Simulation summary

Calculations on the polar Pca2₁ phase of ZrO2 doped with N on 3.12% of anion sites and compensated by vacancies on 1.56% of O sites (epitaxially constrained to the polar phase's -2% biaxially strained (111) plane, in its own most stable orientation, Zr32O61N2 cell) with r2SCAN+rVV10 yield an average QTAIM atomic charge of Zr of 2.67 e, an average QTAIM atomic charge of O of -1.35 e and an average QTAIM atomic charge of N of -1.69 e.
Calculations on N,Cl-codoped tetragonal ZrO2 (P42/nmc) with anion-site fractions of 3.12% N and 3.12% Cl (Zr32O60N2Cl2 periodic cell, no epitaxial constraint, relaxed lattice) with r2SCAN+rVV10 (remark: the tetragonal cell is distorted, and is tetragonal only on average) yield an average QTAIM atomic charge of Zr of 2.67 e, an average QTAIM atomic charge of O of -1.34 e, an average QTAIM atomic charge of Cl of -0.69 e and an average QTAIM atomic charge of N of -1.69 e.
Calculations on polar orthorhombic (Pca21) ZrO2 with N on 1.56% of the anion sites and F on 1.56% of the anion sites (stress-free, Zr32O62NF cell) with r2SCAN+rVV10 yield an average QTAIM atomic charge of Zr of 2.69 e.